Calculated properties

compound  case  theory  shortest C–Ru interatomic distance [angstrom]  Bader charge q<sub>B</sub> of the C impurity [e]  Voronoi atomic volume at the carbon solute [Å3]
interstitial C at the asymmetric 86° grain boundary (8 -9 1 5)/(4 -3 -1 -15) in hcp Ru  site ranked 8 of 84 from the most stable by a learned potential, 0.97 solute atoms per nm²  DFT (r2SCAN)  2.01  -0.89  9.3